DFT results

SbAl₇P₂As₆ (#6) by r²SCAN → formation enthalpy -0.48 eV/atom
SOI₂ (#11) by r2SCAN+D3(BJ) → formation enthalpy -0.49 eV/atom
ScInPbCl₆ (#149) by PBEsol → formation enthalpy -1.53 eV/atom
Pt₂CuAl (#123) by LDA → formation enthalpy -0.73 eV/atom